Calculated properties

formula & space group & system & functional & workfunction [eV] \\
\hline
orthorhombic MoTiSi₄ & #22 & (110)-oriented surface, 6.1-Å-thick slab & DFT (PBE) & 4.25 \\